Computed values

| formula | space group | method | remark | average volume per atom [A^3/atom] |
|---|---|---|---|---|
| tetragonal Sr3Mg2 | P4/mmm, No. 123 | DFT (r2SCAN) | - | 41.0 |
| hexagonal V2Fe3Si | P6_3/mmc, No. 194 | MACE-MPA-0 (machine-learned potential) | - | 11.9 |
| La4AgZn2Al | C2/m | DFT (r2SCAN) | - | 27.2 |
| hexagonal YPd2Sb | P6_3/mmc, No. 194 | DFT (r2SCAN) | - | 20.2 |
| tetragonal B5N4P | I-4, No. 82 | DFT-PBEsol | - | 6.9 |
| Fe2Pd5 | C2/c | EAM (force field) | - | 14.0 |
| orthorhombic LaFePtB2 | F222, No. 22 | DFT-PBEsol | doubtful: it relaxed to a cell whose proportions differ from the given one's by over 8% | 14.2 |
| tetragonal Ti5Co4Cu | P4/mmm, No. 123 | DFT-PBEsol | - | 12.9 |